Simulation summary

Formula  Space group  System  Method  Remark  Initial-state Si 2p core-level binding-energy shift relative to the perfect crystal, averaged over 9 atoms 3.1 Å from the defect center [eV]  Initial-state Si 2p core-level binding-energy shift relative to the perfect crystal, averaged over 2 atoms 3.2 Å from the defect center [eV]
4H-SiC  P63mc  Pt on Si's site, 4H polytype, charge +2, on the Si site with 4 C at 1.89 to 1.90 Å  r2SCAN  such values missed their lab check; the frozen core may make Si's shifts 10 to 20% too large  0.81  0.81